Computed values

Q: What does hybrid DFT (HSE06) give for the point defect Pd(Ti) in rhombohedral BaTiO3 (remark: less sure for a partly filled d or f shell; the host's gap is unsure)?
A: The transition level ε(0/−2) measured from the VBM is 1.86 eV and the transition level ε(0/−2) measured down from the CBM is 2.29 eV.

Task: estimate the DFT (PBEsol) result for random substitution of nickel by palladium in NiAl (space group No. 221) (c = 25.0/100 per lattice site, or 50% relative to Ni sites only).
Answer: crystallographic density D_x 7.03 g/cm3 and volume dilatation referred to a perfect lattice of as many sites (uncertain by no less than 0.5 percentage points) 10.9 %

Task: estimate the HSE06-D3(BJ)//r2SCAN+rVV10 result for the etch step (*Ge)2GeBr2 + H2O(g) → (*Ge)GeBr2(OH) + *GeH (H2O breaking the Ge-Ge back bond; once the site has reacted with 1 Br2) on Ge(111) with one Br on each top Ge atom (1.25 nm² supercell) (remark: r2SCAN+rVV10 missed its lab check on barriers; a barrierless path may exist; a higher saddle may lie on the way; an adsorbed atom starts beneath the surface; includes the strain of a crowded layer; its electronic state is in doubt; other bonds change too; the saddle covers only a later part of the step; the saddle covers only part of the step).
Answer: E_b,rev 1.08 eV

Task: estimate the DD-PBE0 on HSE06 geometries result for S(Si)-H(i) in diamond cubic Si (charge 0, spin 1/2, about C3v symmetry, nucleus: Si with 4 Si at 2.36 to 2.37 Å, 5.91 Å from the atom with the most spin, mean of 6 alike) (remark: the cell is far too small for this state; the isotropic part lacks core polarization).
Answer: isotropic hyperfine interaction with the ²⁹Si nucleus -15.6 MHz and anisotropic ²⁹Si hyperfine constant b (A∥ = a + 2b) -0.56 MHz